DFT results

Zr5CN4 (R-3m), (10-110) surface | r2SCAN | Ead of F using r²SCAN -2.55 eV
As4 Be1 Si3 Ta4 (No. 111), (1 0 0) surface plane, slab: large | r2SCAN | Ead of F using r²SCAN -1.91 eV
ordered Hf2.5Zr1.5N (No. 72), (0 2 1) surface plane | r2SCAN | Ead of F using r²SCAN -2.64 eV
Au1 Co1 Fe2 (No. 129), (0 0 1) surface plane, slab: large | r2SCAN | Ead of F using r²SCAN 0.57 eV
Ni1 Pt2 (No. 164), (0001) surface plane, slab: large | r2SCAN | Ead of F using r²SCAN 0.85 eV
Al1 Co2 Te1 (No. 139), (1 0 0) surface plane, slab: large | r2SCAN | Ead of F using r²SCAN -1.32 eV
Ni2 Pt3 (No. 166), (01-15) surface plane, slab: large | r2SCAN | Ead of F using r²SCAN -0.04 eV
Mo19 N27 (No. 157), (0001) surface plane, slab: large | r2SCAN | Ead of F using r²SCAN -1.57 eV
B1 Mo1 (No. 141), (1 1 2) surface plane, slab: large | r2SCAN | Ead of F using r²SCAN -0.72 eV
N15 Sc4 Zr8 (No. 12), slab: large | r2SCAN (remark: −0.32 eV and −0.47 eV on other faces) | Ead of F using r²SCAN 0.08 eV
PdZr8P4Se8 (R-3m), (0001) surface, slab: large | r2SCAN | Ead of F using r²SCAN 0.82 eV
C2 N1 Pt2 Ti4 (No. 164), (0001) surface plane, slab: large | r2SCAN | Ead of F using r²SCAN 0.27 eV
Pd3Cu (Cmmm), (201) surface | r2SCAN | Ead of F using r²SCAN 0.19 eV
Al1 Au2 N2 Ti4 (No. 194), (0001) surface plane, slab: large | r2SCAN | Ead of F using r²SCAN -0.06 eV
Cu2 Pd3 (No. 139), (1 0 5) surface plane | r2SCAN | Ead of F using r²SCAN -0.02 eV
Co7 Ni1 Si16 (No. 225), (1 1 1) surface plane | r2SCAN | Ead of F using r²SCAN -1.13 eV